First-principles data

NbY<sub>6</sub>Se<sub>12</sub> in R-3 by r2SCAN => cell volume per atom 26.8 A^3/atom
Sn<sub>2</sub>CuBa in Cmcm by PET-OMat-S (machine-learned potential) => G<sub>VRH</sub> 25.00 GPa, E<sub>VRH</sub> 63.04 GPa, Poisson's ratio (Hill) 0.261, aggregate compressional wave velocity V<sub>P</sub> 3.444 km s⁻¹, polycrystalline transverse sound velocity 1.960 km s⁻¹, Debye characteristic temperature from elastic data 213.7 K
Au<sub>2</sub>MnCd in Fm-3m by PBEsol+DMFT => computed E<sub>g</sub> 0.00 eV
BiPd<sub>2</sub>Te in P-6m2 by OFR2 => ΔE<sub>f</sub> -0.36 eV per atom
TlNbF8 in Amm2 by G0W0+BSE => exciton binding energy (lowest direct state) 1.123 eV, refractive index at 589 nm including excitonic effects 1.687
LaFI<sub>2</sub> in R3m by HSE06+D3 => cell volume per atom 32.0 A^3/atom
Hg<sub>2</sub>PbS<sub>2</sub>Se in C2 by AK13 => direction-averaged hole mass m<sub>h</sub> (harmonic mean) 0.878 mₑ
Sn<sub>2</sub>C<sub>11</sub>Si in R3m by r2SCAN => cell volume per atom 9.0 A^3/atom
MnNiCa<sub>3</sub>O<sub>6</sub> in R-3c, -3.6% biaxial strain in (11-20), no Poisson relaxation by HSE06 (remark: not the ground state) => magnetic moment per atom 0.45 μB per atom
Mg<sub>3</sub>NiMn<sub>2</sub> in P4/mmm, constrained to the Mn<sub>2</sub>NiAl<sub>3</sub> lattice by BLYP => magnetic moment per atom 0.88 μB per atom
CoCuInSb in P2/m by mBEEF => density of states within about 0.2 eV of the Fermi energy 0.475 states/eV per atom
orthorhombic MnCoSi in Pnma by PBEsol => longest Si bond length in the first coordination shell 2.512 Å
MoY<sub>3</sub>S<sub>6</sub> in R-3 by PBEsol (remark: not the ground state; doubtful: the cells may be in different spin or electronic states, so their differences needn't come from the stated change) => density of states within about 0.4 eV of the Fermi energy 0.347 states/eV per atom
Cd4S2SeTe in C2 by r2SCAN => direction-averaged hole mass m<sub>h</sub> (harmonic mean) 0.298 mₑ, energy per atom referenced to the P-4m2 atomic arrangement -5.355 meV atom⁻¹
Bi<sub>2</sub>Ba in C2/m by MACE-MPA-0 (machine-learned potential) => E − E(P21/m) 56.23 meV atom⁻¹
Zr<sub>2</sub>Ca<sub>2</sub>S<sub>3</sub>O<sub>3</sub> in Fmm2 by r2SCAN => direction-averaged hole mass m<sub>h</sub> (harmonic mean) 0.814 mₑ
YAgAl in C2/m by PBEsol => unit cell dimension a 10.38 Å, b-axis length 4.505 Å, lattice parameter c 7.130 Å, crystallographic density D<sub>x</sub> 5.922 g/cm³, average nearest-neighbor distance 2.757 Å, lattice parameter β (conventional cell) 131.2 °
Ni<sub>3</sub>Co<sub>3</sub>Fe in Cm by HISS => magnetic moment per atom 1.59 μB per atom
Ca<sub>4</sub>N<sub>2</sub>ClI in R-3m by PBEsol => cell volume per atom 20.3 A^3/atom
Hg<sub>2</sub>Zn<sub>2</sub>SSe<sub>3</sub> in P3m1, (0001) in-plane biaxial strain of +0.8% by HSE06 => computed minimum direct band gap 0.806 eV, E<sub>strain</sub> 0.891 meV atom⁻¹, half-trace of the in-plane stress tensor (compression negative) 0.798 GPa
Ir5Ni7 in P3m1 by r2SCAN (remark: doubtful) => magnetic moment per atom 0.64 μB per atom
ZrMnY<sub>2</sub>S<sub>6</sub> in R3, parallel spins by LDA => largest single-site spin moment (m<sub>max</sub>) 4.201 Bohr magnetons
Hg<sub>2</sub>Sn<sub>2</sub>SeTe<sub>3</sub> in I4/mmm by PET-OMAD-S (machine-learned potential) => G<sub>VRH</sub> 17.30 GPa, E<sub>VRH</sub> 46.47 GPa, elastic modulus C<sub>11</sub> 99.80 GPa, elastic modulus C<sub>12</sub> 27.03 GPa, elastic modulus C<sub>13</sub> 30.00 GPa, elastic modulus C<sub>33</sub> 74.36 GPa
HfZr2N in Immm, -1.5% biaxial strain in the (001) plane by PBEsol => computed E<sub>g</sub> 0.00 eV
BaCaMnO4 in I4mm, on the lattice of BaSrMnO4 by vdW-DF => largest single-site spin moment (m<sub>max</sub>) 2.494 Bohr magnetons
NbTi<sub>5</sub> in Amm2, ε_[001] = -1%, uniaxial by r2SCAN => cell volume per atom 17.4 A^3/atom
Mn3Se4 in Fd-3m, on the lattice of Ni3Se4 by r2SCAN => average nearest-neighbor distance 2.312 Å, mean distance between the Mn site and its first-shell neighbors 2.377 Å
WMnPbO<sub>6</sub> in P312, moments aligned ↑↑↓↓ by r2SCAN => largest single-site spin moment (m<sub>max</sub>) 2.813 Bohr magnetons, ΔE vs. the calculation with initially parallel spins -0.942 meV per Mn atom
Al<sub>2</sub>In<sub>3</sub>P<sub>2</sub>N<sub>2</sub>As in Pm, ε_[001] = +1%, uniaxial by SG4 => computed E<sub>g</sub> 0.00 eV
HfGe<sub>3</sub>O<sub>8</sub> in Cc by PBEsol => energy per atom referenced to the P2 atomic arrangement 8.154 meV atom⁻¹
CsSbH in C2/m by HSE06 => computed minimum direct band gap 1.142 eV, direction-averaged hole mass m<sub>h</sub> (harmonic mean) 0.462 mₑ
Zr2PdSi2 in Immm, at 6 GPa by PBEsol => density of states within about 0.2 eV of the Fermi energy 0.604 states/eV per atom